Au1 Mn2 Pd1 Sb2 (space group P-4m2) by MACE-MPA-0 (machine-learned potential) -> B_0 81 GPa
As2 Pt1 Sr1 Zn1 (space group I-4m2) by PET-MAD-S 1.6 (machine-learned potential) -> B_0 58 GPa
EuC2 (space group C2/c) by PET-OMat-S (machine-learned potential) -> B_0 55 GPa
BiHfZr2N4 (space group P2/m) by DFT (PBEsol) -> B_0 195 GPa
Cd3 O8 P2 (space group P-1) by DFT (PBEsol) -> B_0 69 GPa
Ba2 Hg1 O4 Sr1 (space group P2/m) by DFT (PBEsol) -> B_0 61 GPa
α-Y by DFT (PBEsol) -> B_0 42 GPa [lab value: bulk modulus 41.2 GPa (298 K)]
Al1 As1 H1 Rb1 (space group P6_3mc) by vdW-DF3-opt1 -> B_0 37 GPa
Sr2CN2H2 (space group P-3m1) by DFT (PBEsol) -> B_0 50 GPa
Cu2 Ga1 Mn1 (space group P4/mmm) by MACE-MPA-0 (machine-learned potential) (remark: not the ground state) -> B_0 115 GPa
Ir2 Pd3 Ru1 Si3 (space group Amm2) by r2SCAN meta-GGA -> B_0 222 GPa
As4 S1 Sc5 (space group I4/mmm) by PET-OMat-S (machine-learned potential) -> B_0 87 GPa